binary-encounter-Bethe (BEB) theory on Hartree-Fock orbitals with an ωB97M-V threshold gives gaseous Ni(Me-amd)2 (name: bis(N,N'-dimethylacetamidinato)nickel) (remark: not checked against measurements; its ionization threshold is unsure) a total electron-impact ionization cross section Q_ion(8 eV) of 0.291 Å², a total electron-impact ionization cross section Q_ion(10 eV) of 1.03 Å², a total electron-impact ionization cross section Q_ion(12 eV) of 1.93 Å², a total electron-impact ionization cross section Q_ion(15 eV) of 4.08 Å², a total electron-impact ionization cross section Q_ion(20 eV) of 9.75 Å² and a total electron-impact ionization cross section Q_ion(30 eV) of 18.9 Å².
binary-encounter-Bethe (BEB) theory on G0W0 levels//ωB97X-D3(BJ) predicts that gaseous In(SiH3)2 (name: bis(silyl)indium) (remark: not checked against measurements) has a total electron-impact ionization cross section Q_ion(8 eV) of 0.227 Å², a total electron-impact ionization cross section Q_ion(10 eV) of 0.935 Å², a total electron-impact ionization cross section Q_ion(12 eV) of 1.79 Å², a total electron-impact ionization cross section Q_ion(15 eV) of 4.21 Å², a total electron-impact ionization cross section Q_ion(20 eV) of 7.82 Å² and a total electron-impact ionization cross section Q_ion(30 eV) of 12.1 Å².
binary-encounter-Bethe (BEB) theory on G0W0 levels//ωB97X-D3(BJ) gives gaseous Mo(NtBu)2Me (name: bis(tert-butylimido)(methyl)molybdenum) (remark: not checked against measurements) a total electron-impact ionization cross section Q_ion(8 eV) of 0.117 Å², a total electron-impact ionization cross section Q_ion(10 eV) of 0.790 Å², a total electron-impact ionization cross section Q_ion(12 eV) of 2.28 Å², a total electron-impact ionization cross section Q_ion(15 eV) of 6.38 Å², a total electron-impact ionization cross section Q_ion(20 eV) of 15.0 Å² and a total electron-impact ionization cross section Q_ion(30 eV) of 26.9 Å².
binary-encounter-Bethe (BEB) theory on Hartree-Fock orbitals with an ωB97M-V threshold predicts that gaseous IrCp(NMe3) (name: (cyclopentadienyl)(trimethylamine)iridium) (remark: not checked against measurements) has a total electron-impact ionization cross section Q_ion(8 eV) of 0.919 Å² and a total electron-impact ionization cross section Q_ion(10 eV) of 2.36 Å².
binary-encounter-Bethe (BEB) theory on G0W0 levels//ωB97X-D3(BJ) gives gaseous RhCp(CO)(NCMe) (name: (acetonitrile)(carbonyl)(cyclopentadienyl)rhodium) (remark: not checked against measurements) a total electron-impact ionization cross section Q_ion(8 eV) of 0.672 Å², a total electron-impact ionization cross section Q_ion(10 eV) of 2.20 Å², a total electron-impact ionization cross section Q_ion(12 eV) of 3.96 Å², a total electron-impact ionization cross section Q_ion(15 eV) of 7.11 Å², a total electron-impact ionization cross section Q_ion(20 eV) of 13.2 Å² and a total electron-impact ionization cross section Q_ion(30 eV) of 22.0 Å².
binary-encounter-Bethe (BEB) theory on G0W0 levels//ωB97X-D3(BJ) predicts that gaseous PdCp2 (name: bis(cyclopentadienyl)palladium) (remark: not checked against measurements; a ground state's spin is unsure) has a total electron-impact ionization cross section Q_ion(8 eV) of 0.444 Å², a total electron-impact ionization cross section Q_ion(10 eV) of 1.70 Å², a total electron-impact ionization cross section Q_ion(12 eV) of 3.65 Å², a total electron-impact ionization cross section Q_ion(15 eV) of 7.46 Å², a total electron-impact ionization cross section Q_ion(20 eV) of 14.1 Å² and a total electron-impact ionization cross section Q_ion(30 eV) of 23.5 Å².
binary-encounter-Bethe (BEB) theory on G0W0 levels//ωB97X-D3(BJ) predicts that gaseous SiH2(NMe2) (name: (dimethylamido)dihydridosilicon) (remark: not checked against measurements) has a total electron-impact ionization cross section Q_ion(8 eV) of 0.108 Å², a total electron-impact ionization cross section Q_ion(10 eV) of 0.500 Å², a total electron-impact ionization cross section Q_ion(12 eV) of 1.06 Å², a total electron-impact ionization cross section Q_ion(15 eV) of 2.38 Å², a total electron-impact ionization cross section Q_ion(20 eV) of 5.29 Å² and a total electron-impact ionization cross section Q_ion(30 eV) of 9.38 Å².
binary-encounter-Bethe (BEB) theory on G0W0 levels//ωB97X-D3(BJ) gives gaseous Ti(NMe2)2 (name: bis(dimethylamido)titanium) (remark: not checked against measurements) a total electron-impact ionization cross section Q_ion(8 eV) of 0.456 Å², a total electron-impact ionization cross section Q_ion(10 eV) of 1.60 Å², a total electron-impact ionization cross section Q_ion(12 eV) of 2.90 Å², a total electron-impact ionization cross section Q_ion(15 eV) of 5.18 Å², a total electron-impact ionization cross section Q_ion(20 eV) of 10.0 Å² and a total electron-impact ionization cross section Q_ion(30 eV) of 16.7 Å².